First-principles data

Crystal, Symmetry, Functional, Theoretical E_gap [eV]
trigonal SnHfS2Se2, #156, GW (G0W0 from PBE), 1.3